crystal & theory & d(Zr_ads–Al_surf), shortest [angstrom] & d(C_ads–Al_surf), shortest [angstrom] & longest Zr–C bond in the adsorbed species [angstrom] & maximum C-C bond length within the adsorbate [angstrom] \\
\hline
Zr(CH3)Cp adsorbed on Al-terminated D023-ZrAl3(110) & rev-vdW-DF2 & 2.83 & 2.15 & 2.56 & 1.43 \\